Computed values

CdP2(100)/Cu2ZnSnS4(100)
functional: r2SCAN+rVV10
work per unit area to separate the interface into two free surfaces: 0.742 J/m²
minimum distance across the interface d_min: 2.14 Å
interfacial dipole energy: -0.669 eV

R-3 YI3(0001) on F-43m GaP(111)B
functional: r2SCAN+rVV10
work per unit area to separate the interface into two free surfaces: 0.230 J/m²
minimum distance across the interface d_min: 2.94 Å
interfacial dipole energy: -0.861 eV

MgI2(01-11)/AlGaAs2(100) [zincblende (110)]
functional: r2SCAN+rVV10
work per unit area to separate the interface into two free surfaces: 0.404 J/m²
minimum distance across the interface d_min: 2.65 Å
interfacial dipole energy: -0.281 eV

TlBiS2(10-14)/Ge(110), lattice match 2
functional: r2SCAN+rVV10
work per unit area to separate the interface into two free surfaces: 0.846 J/m²
minimum distance across the interface d_min: 2.27 Å
interfacial dipole energy: -0.440 eV

Pt(111)/La2SiO5(100) stack
functional: r2SCAN+rVV10
remark: this method failed a lab check: a work of adhesion's change between two substrates
reversible work per unit area to separate the interface into two free surfaces: 1.23 J/m²
work of adhesion (limited to the metal's work of cohesion): 1.23 J/m²
wetting angle θ: 114 deg

P-4m2 AlInAs2(100) [zincblende (110)] on Fd-3m Ge(110)
functional: r2SCAN+rVV10
work per unit area to separate the interface into two free surfaces: 2.08 J/m²
minimum distance across the interface d_min: 2.45 Å
interfacial dipole energy: -0.220 eV

P42/mnm FeF2(110) on Pmn21 Cu2HgSiS4(110)
functional: r2SCAN+rVV10
work per unit area to separate the interface into two free surfaces: 0.473 J/m²
minimum distance across the interface d_min: 2.10 Å
interfacial dipole energy: -0.134 eV

Mo5Si3(100)/NiTiO3(10-11)
functional: r2SCAN+rVV10
remark: this method failed a lab check: work of separation
work per unit area to separate the interface into two free surfaces: 3.04 J/m²

YB4(001)/Sr4As2O(001)
functional: r2SCAN+rVV10
remark: this method failed a lab check: work of separation
work per unit area to separate the interface into two free surfaces: 2.90 J/m²

AlGaN2(100) [wurtzite (11-20)]/InPO4(011)
functional: r2SCAN+rVV10
work per unit area to separate the interface into two free surfaces: 1.73 J/m²
minimum distance across the interface d_min: 1.80 Å
interfacial dipole energy: -1.38 eV

KAgO(101)/SnO2(101)
functional: r2SCAN+rVV10
work per unit area to separate the interface into two free surfaces: 1.03 J/m²
minimum distance across the interface d_min: 2.00 Å
interfacial dipole energy: -2.82 eV

NiO(100)/LiCoO2(10-14)
functional: r2SCAN+rVV10
work per unit area to separate the interface into two free surfaces: 2.71 J/m²
minimum distance across the interface d_min: 1.97 Å
interfacial dipole energy: -0.202 eV

Fm-3m KH(100) on Pm-3m BaSnO3(100)
functional: r2SCAN+rVV10
work per unit area to separate the interface into two free surfaces: 2.21 J/m²
minimum distance across the interface d_min: 1.90 Å
interfacial dipole energy: -2.67 eV

monoclinic Al2O3(100)/AlNbO4(001)
functional: r2SCAN+rVV10
work per unit area to separate the interface into two free surfaces: 1.32 J/m²
minimum distance across the interface d_min: 1.85 Å
interfacial dipole energy: -0.409 eV

4H SiC(11-20) on Pcca BiGaO3(010)
functional: r2SCAN+rVV10
work per unit area to separate the interface into two free surfaces: 1.28 J/m²
minimum distance across the interface d_min: 1.72 Å
interfacial dipole energy: 2.29 eV

Pm-3m BaSnO3(100) on F-43m InP(100), fit 2
functional: r2SCAN+rVV10
work per unit area to separate the interface into two free surfaces: 1.48 J/m²
minimum distance across the interface d_min: 2.16 Å
interfacial dipole energy: -0.238 eV

CrB(010)/Te2SO7(010)
functional: r2SCAN+rVV10
remark: this method failed a lab check: work of separation
work per unit area to separate the interface into two free surfaces: 1.58 J/m²

I41/amd Sn(100) on P6/mmm LaCu2(10-11)
functional: r2SCAN+rVV10
work per unit area to separate the interface into two free surfaces: 1.98 J/m²
minimum distance across the interface d_min: 2.59 Å
ΔΦ (Sn relative to LaCu2): 1.00 eV

Au(111)/Zr3GeO8(001), lattice match 2
functional: r2SCAN+rVV10
remark: this method failed a lab check: work of separation
work per unit area to separate the interface into two free surfaces: 0.643 J/m²

Na2S(111)/NaLuS2(0001)
functional: r2SCAN+rVV10
work per unit area to separate the interface into two free surfaces: 0.634 J/m²
minimum distance across the interface d_min: 2.66 Å
interfacial dipole energy: 1.11 eV

I4/mcm Ta2Ni(110) on Fm-3m Au(111)
functional: r2SCAN+rVV10
work per unit area to separate the interface into two free surfaces: 4.13 J/m²
minimum distance across the interface d_min: 2.74 Å
ΔΦ (Ta2Ni relative to Au): -1.32 eV

Rb2Te(110)/AgCuS(010)
functional: r2SCAN+rVV10
work per unit area to separate the interface into two free surfaces: 0.725 J/m²
minimum distance across the interface d_min: 2.52 Å
interfacial dipole energy: -2.26 eV

CaS(100)/tetragonal BaTiO3(100)
functional: r2SCAN+rVV10
work per unit area to separate the interface into two free surfaces: 1.78 J/m²
minimum distance across the interface d_min: 2.43 Å
interfacial dipole energy: -0.266 eV

Al(100)/BaMoO3(100)
functional: r2SCAN+rVV10
work per unit area to separate the interface into two free surfaces: 2.48 J/m²
minimum distance across the interface d_min: 1.95 Å
ΔΦ (Al relative to BaMoO3): 1.12 eV

I4/mmm La2O2Te(103) on Fm-3m RbH(110)
functional: r2SCAN+rVV10
work per unit area to separate the interface into two free surfaces: 0.606 J/m²
minimum distance across the interface d_min: 2.42 Å
interfacial dipole energy: 1.86 eV

RuAl2(001)/AlP(100)
functional: r2SCAN+rVV10
work per unit area to separate the interface into two free surfaces: 1.86 J/m²
minimum distance across the interface d_min: 2.32 Å
interfacial dipole energy: 0.0241 eV

Pnnm CuSe2(101) on R-3c LaCuO3(01-12), fit 2
functional: r2SCAN+rVV10
work per unit area to separate the interface into two free surfaces: 1.11 J/m²
minimum distance across the interface d_min: 1.76 Å
ΔΦ (CuSe2 relative to LaCuO3): -1.25 eV

Hg3S2Cl2(100)/TlBiTe2(10-14)
functional: r2SCAN+rVV10
work per unit area to separate the interface into two free surfaces: 0.667 J/m²
minimum distance across the interface d_min: 2.66 Å
interfacial dipole energy: 1.18 eV

Pm-3m AuZn(110) on I-42d AgInTe2(110)
functional: r2SCAN+rVV10
remark: this method failed a lab check: work of separation
work per unit area to separate the interface into two free surfaces: 1.06 J/m²

fcc Co(100)/CoPt(001)
functional: r2SCAN+rVV10
work per unit area to separate the interface into two free surfaces: 4.75 J/m²
minimum distance across the interface d_min: 2.31 Å
ΔΦ (Co relative to CoPt): 0.147 eV

Cmcm LaRh(010) on P4/mmm SrNb4O6(001)
functional: r2SCAN+rVV10
work per unit area to separate the interface into two free surfaces: 2.76 J/m²
minimum distance across the interface d_min: 2.70 Å
ΔΦ (LaRh relative to SrNb4O6): -0.0824 eV

Sr2Ge(001)/DyCl3(010)
functional: r2SCAN+rVV10
work per unit area to separate the interface into two free surfaces: 0.461 J/m²
minimum distance across the interface d_min: 2.95 Å
interfacial dipole energy: -1.34 eV